First-principles data

According to r2SCAN+rVV10, PdTe (palladium monotelluride) (R-3m, rhombohedral) has a nearest neighbours (Pd–Te) of 2.61 Å.